Computed values

Task: estimate the PET-OMat-S (machine-learned potential) result for tetragonal MgSnS2 (space group P4/mmm) (remark: without LO-TO splitting).
Answer: highest-frequency Γ mode without LO–TO splitting 164 cm⁻¹

Task: estimate the PBEsol result for tetragonal BaNbPO2 (space group P4/mmm).
Answer: bulk modulus B 133 GPa

Task: estimate the PBEsol result for monoclinic InSbOF5 (space group C2/m).
Answer: heat of formation -2.09 eV per atom

Task: estimate the PBEsol result for a 2D form of PtTaVS6.
Answer: work function 5.24 eV

Q: What does PBEsol give for Si2CGe (space group I-42d) (+1.5% biaxial strain in the (100) plane, other dimensions held)?
A: The energy difference ΔE with respect to the unstrained lattice is 5.889 meV per atom and the average in-plane stress (σ_xx + σ_yy)/2 (tensile > 0) is 4.402 GPa.

Task: estimate the PET-MAD-S 1.6 (machine-learned potential) result for W3MoO12 (space group Amm2) (remark: without LO-TO splitting).
Answer: highest-frequency Γ mode without LO–TO splitting 1021 cm⁻¹

Q: What does PET-MAD-S 1.6 (machine-learned potential) give for rhombohedral ScGaAl2S6 (space group R3)?
A: The volume per atom is 18.5 Å3/atom.

Q: What does PBEsol give for orthorhombic W2CoPt (space group Pmm2)?
A: The calculated E_gap is 0.00 eV.